| Compound | Space group | System | Method | Remark | Result |
|---|---|---|---|---|---|
| amorphous HfO<sub>2</sub> film surface with an areal OH density of 6.7/nm² | - | reaction O-H* + Ru(EtCp)2 → O-Ru(EtCp)* + EtCpH (Ru(EtCp)2 = bis(ethylcyclopentadienyl)ruthenium) at a full inhibitor layer of acetylacetone (enol) (bound by Hacac + OH* → C5H7O2* + H2O; 3.3 per nm²), lateral cell area 1.19 nm², under 10 Pa of gas | transition-state theory on ωB97M-V//r²SCAN+rVV10 | not checked against measurements; a higher saddle may lie on the way; a surface atom is drawn up, over an unknown barrier; an unconfirmed saddle; crowded by its periodic images; one patch of a glass that a learned potential made; with estimated vibrations | Arrhenius activation energy of the reaction from the adsorbed state (250 °C) 5.00 eV; log10 of the rate constant of the reaction from the adsorbed state in s⁻¹ (250 °C) -35.7 |
| amorphous mixed oxide of indium, gallium and zinc in the atomic proportions 1:1:4 | - | O atom (neighbours Ga at 1.82 Å (which has 4 O), Zn at 1.92 Å (4 O), In at 2.19 Å (6 O)), melt-quench model no. 2, without defects | r²SCAN | not checked against measurements; a learned potential made the glass | initial-state O 1s binding-energy shift (relative to its element's mean in the defect-free film) -0.09 eV |
| gas-phase ligand exchange Pt(acac)2 + BH3 → PtH(acac) + BH2OC(CH3)(CHC(CH3)(O)) | - | acac: acetylacetonate | transition-state theory with Eckart tunneling on ωB97M-V//ωB97X-D3(BJ) | not checked against measurements; the pair may be trapped as a complex | log10 of the rate constant in cm³ molecule⁻¹ s⁻¹ (100 °C, high-pressure limit) -17.4; log10 of the rate constant in cm³ molecule⁻¹ s⁻¹ (200 °C, high-pressure limit) -16.5; log10 of the rate constant in cm³ molecule⁻¹ s⁻¹ (300 °C, high-pressure limit) -15.9; log10 of the rate constant in cm³ molecule⁻¹ s⁻¹ (400 °C, high-pressure limit) -15.5 |
| interstitial hydrogen near the interface between amorphous HfO<sub>2</sub> and the underlying amorphous InGa<sub>3</sub>Zn<sub>2</sub>O<sub>8</sub> | - | d = 6.0 Å from interface 2 into a-HfO<sub>2</sub>, bonding: 1 O (q = +1), 2 Hf (q = -1) | TASK | one site in one model; not converged with the cell's size; the same calculation in HSE06 missed its lab check | effective correlation energy U (charge 0) -4.20 eV |
| single Cu adatom on a 1.5% biaxially compressed Cu(100) surface | - | - | r²SCAN+rVV10 | this method missed its lab check on metal adatoms | adsorption energy from the free atom (negative if bound) -3.402 eV |
| reaction MoHCp2* → MoCp2* + H* on Si-terminated tetragonal MoSi2(112) | - | - | harmonic transition-state theory on rev-vdW-DF2 | this method missed its lab check on barriers | log10 of the forward rate constant in s⁻¹ (200 °C) 10.4; log10 of the forward rate constant in s⁻¹ (300 °C) 11.0; log10 of the forward rate constant in s⁻¹ (400 °C) 11.5; log10 of the backward rate constant in s⁻¹ (300 °C, per site at unit coverages) 7.2 |
| (101) face of alpha-cristobalite SiO<sub>2</sub> carrying 4.9 hydroxyls per square nanometre as single silanols | - | C atom (in C12H14Hf; bonded to 3 C and Hf; one of 2 alike) of the adsorbed product of the step O-Hf(MeCp)2(OMe)* + H → O-Hf(MeCp)2* + MeOH (earlier: Hf(MeCp)2Me(OMe) binds at O-H and loses Me as CH4), areal coverage of 0.61 per square nanometer | PBEsol ΔSCF on r²SCAN+rVV10 geometries | not checked against measurements; the product may have lower forms | core-level C 1s binding-energy shift (relative to C bonded to 3 C and Hf in gaseous Hf(MeCp)2Me(OMe)) 0.01 eV |
| a-In-Ga-Zn-O (In:Ga:Zn = 1:1:2) containing an H_i defect | - | mean value over the sites | HSE06 (relaxed in HSE06) | a learned potential made the glass; not checked against measurements; only 11 of 32 sites gave a value; in r2SCAN it would probably ionise first at some sites; a larger cell would probably lower r2SCAN's barrier at most sites | lowest single-hop barrier (charge -1, from H on metal to a hydroxyl) 1.27 eV |
| reaction SnH<sub>2</sub>(NH<sub>3</sub>)(g) + e⁻ → SnH(NH<sub>3</sub>)⁺(g) + H⁻(g) + e⁻ | - | - | ωB97M-V//ωB97X-D3(BJ) | not checked against measurements | thermochemical threshold energy at 0 K 8.08 eV |
| InGaZnO4 | P2/m | Si on Ga's site next to interstitial O, with its cations ordered, in its lowest form at each charge | HSEsol | not checked against measurements | relaxation volume (charge +1, Fermi level at the valence band top) 5.3 Å³; relaxation volume (charge +1, Fermi level at the conduction band bottom) 9.0 Å³; slope of the formation energy with tensile biaxial strain in the (001) plane (charge +1, Fermi level at the valence band top) 78 meV/%; slope of the formation energy with tensile strain under uniaxial stress along [100] (charge +1, Fermi level at the valence band top) -18 meV/% |
| layered hexagonal (held flat) GaN with La on 4.17% of the cation sites | - | stress-free, one quasi-random Ga46La2N48 cell | r²SCAN+rVV10 | - | effective coordination number of Ga 3.5; mean bond length of Ga 1.942 Å; effective coordination number of La 4.4; mean bond length of La 2.309 Å; effective coordination number of N 3.4; mean bond length of N 1.943 Å |
| N on O's site in amorphous Ga2O3 | - | at an O site originally bonded to Ga at 1.83 Å, Ga at 1.90 Å, Ga at 1.93 Å, Fermi level at the conduction band minimum, against ½N2 and ½O2 | HSE06 | a learned potential made the glass; not checked against measurements, and a related check on crystals missed; a single hole may be bound too weakly; one site in one model | formation energy (charge 0) 4.57 eV |
| gas-phase reaction HfCl4(PH3) → HfCl4 + PH3 | - | - | PBE0-D3(BJ) | - | Hf-P distance to the leaving ligand in the reactant 2.849 Å; total Wiberg-Mayer bond order to the leaving ligand 0.37; relaxed force constant of the bond that breaks 50 N/m; Bader charge on the leaving ligand in the reactant 0.09 e; electronic dissociation energy to unrelaxed fragments 79 kJ/mol |
| Si | - | C<sub>i</sub>-H<sub>i</sub>, charge +1, Cs symmetry, local vibrational mode: the 3rd highest of 7, a bend or wag of H across its bond to C | r²SCAN | - | share of the mode's kinetic energy (on the defect's H) 0.88; share of the mode's kinetic energy (on the defect's C) 0.10; angle of the motion from a ⟨100⟩ direction (for the defect's H) 3 degrees |
| V_O in amorphous Ga-Zn-O (Ga:Zn = 1:1 at. ratio) | - | - | r²SCAN | a learned potential made the glass; not checked against measurements | standard deviation over samples of the long-range migration barrier from the deepest site (charge +2) 0.23 eV |
| an O vacancy near the interface of amorphous HfO2 on amorphous In2O3 | - | 1.0 Å into the amorphous HfO2 from interface 1, total charge 0, reaction: the O vacancy + H2 → 2 H on its cations | r²SCAN | one path at one site in one model; an end point may not be fully relaxed; may include a change elsewhere in the stack; more than one step, with one saddle converged; not checked against measurements | forward barrier 0.18 eV |
| electron-impact ion-pair formation from gas-phase Rh(CO)(PF<sub>3</sub>) producing Rh(PF<sub>3</sub>)⁻ and CO⁺ | - | - | B2GP-PLYP-D3(BJ)//ωB97X-D3(BJ) | not checked against measurements | thermochemical threshold energy at 0 K 13.92 eV |
| pristine W(110) | - | reaction HfCl4 → HfCl3* + Cl* at a full inhibitor layer of iodoethane (bound by EtI → C2H4* + I* + ½ H2; 2.7 per nm²), less one molecule per cell,, lateral cell area 1.48 nm², under 10 Pa of gas | transition-state theory on optB88-vdW//r²SCAN+rVV10 | not checked against measurements; a lower path may exist; from a constrained structure, not a true saddle; the inhibitors move aside, over an unknown barrier; the reference layer relaxed to a lower form; the top may be a constrained point on the way into the layer; with estimated vibrations | log10 of the rate constant of the reaction from the adsorbed state in s⁻¹ (250 °C) 2.9 |
| 4H-PbSnO<sub>3</sub> | - | sp. gr. P31c, zero applied stress | r²SCAN+rVV10 | not checked against measurements; the 4H hexagonal cell's phonons weren't tested | shortest lattice constant 5.848 Å; middle lattice constant 5.848 Å; longest lattice constant 10.031 Å; volume per formula unit 74.26 Å³; largest displacement from an ideal site 1.13 Å |
| vacant O site near the amorphous SiO<sub>2</sub>/monolayer MoS<sub>2</sub> interface | - | 2.5 Å into the amorphous SiO2 from interface 1, total charge 0, reaction: Si-Si + HF → Si-F + H-Si | r²SCAN+rVV10 | one path at one site in one model; not checked against measurements | forward barrier 0.95 eV; reverse barrier 3.71 eV; reaction energy (final less initial state) -2.75 eV |
| vitreous Al<sub>2</sub>SiO<sub>5</sub> | - | one triplet O2 molecule, at one cell's bottleneck, in a ring of 2 Al, 3 Si and 5 O atoms, centred 1.64 Å from the nearest atom of the undisturbed glass, closest contact O to Al 2.01 Å, at the transition state | r²SCAN+rVV10 | a learned potential made the glass; the search can miss sites where the gas takes an electron or reacts | Bader charge of the molecule -0.29 e; share of the free molecule's spin that stays on it 0.88; bond length in the molecule 1.260 Å; largest displacement of an atom of the glass 0.68 Å; strain energy of the glass 1.06 eV |
| interstitial O in amorphous In-Zn oxide (In:Zn = 1:1) | - | charge -1, with O bonded to Zn at 2.00 Å, In at 2.16 Å, Zn at 2.20 Å, In at 2.22 Å | r²SCAN | a learned potential made the glass | Bader charge of that O -1.08 e |
| native cobalt oxide, modelled as wurtzite CoO(0001) with 5.7 bridging OH/nm² | - | reaction MoOF4 → MoOF3* + F*, lateral cell area 1.40 nm², under 10 Pa of gas | transition-state theory on HSE06-D3(BJ)//r²SCAN+rVV10 | r2SCAN+rVV10 missed its lab check on sticking probabilities; a higher saddle may lie on the way; includes a rearrangement of the surface; other bonds change too | Arrhenius activation energy of the reaction from the adsorbed state (250 °C) 0.75 eV; log10 of the rate constant of the reaction from the adsorbed state in s⁻¹ (250 °C) 5.8; log10 of the forward rate per site in s⁻¹, ignoring the reverse reaction (250 °C) 4.2 |
| the aqueous half-reaction [RuF5(H2O)]⁻ + e⁻ ⇌ [RuF5(H2O)]²⁻ | - | - | ωB97M-V/SMD//B3LYP-D4 with no outer waters and a literature proton hydration energy | this method missed its lab check; the method's mean absolute error on like measurements is 0.49 V | standard reduction potential vs SHE 0.40 V |